First-principles data

According to r²SCAN, the (012) facet of MgK2SiO4 (Pca2_1) has a surface energy per unit area of 0.77 J/m^2. According to r²SCAN, the (0001) facet of BeNi15Si24 (P3m1) (no spin) has a surface energy per unit area of 1.79 J/m^2. According to r2SCAN+U, the (10-14) facet of rhombohedral FeBiO3 (R3c) has a surface energy per unit area of 1.02 J/m^2. According to r²SCAN, the (311) facet of CoNa6F8 (Fm-3m) (remark: may be polar) has a surface energy per unit area of 0.67 J/m^2. At the r2SCAN+rVV10 level, the (210) facet of In5LiO8 (F-43m) shows a surface energy per unit area of 1.34 J/m^2. At the r²SCAN level, the (013) facet of Sn2GaMg6 (Immm) shows a surface energy per unit area of 0.61 J/m^2. According to r²SCAN, the (110) surface of Rh2FeSn (Fm-3m) has a surface energy per unit area of 1.41 J/m^2. According to r²SCAN, the (011) facet of InNiMg (Fddd) (no spin) has a surface energy per unit area of 1.05 J/m^2. At the r2SCAN+rVV10 level, the (22-3) surface of Hg2Cd2ZnTe5 (C2) shows a surface energy per unit area of 0.34 J/m^2. According to r2SCAN+rVV10, the (100) facet of cubic perovskite HfCaO3 (remark: perhaps lowered by a distortion) has a surface energy per unit area of 1.32 J/m^2. According to r²SCAN, the (210) facet of U3SrK4O12 (Im-3m) (remark: perhaps lowered by a distortion) has a surface energy per unit area of 0.83 J/m^2. At the r2SCAN+rVV10 level, the (11-1) facet of OsSbS (P2_1/c) shows a surface energy per unit area of 1.52 J/m^2. According to r²SCAN, the (110) facet of Ti2CdO5 (Cmcm) has a surface energy per unit area of 0.84 J/m^2. According to r²SCAN, the (021) facet of LaSbO4 (C2/c) has a surface energy per unit area of 0.86 J/m^2. According to r²SCAN, the (103) facet of Co8LaSi5 (I4/mcm) has a surface energy per unit area of 2.11 J/m^2. According to r²SCAN, the (010) facet of Cu3Pd4 (C2/m) has a surface energy per unit area of 1.62 J/m^2.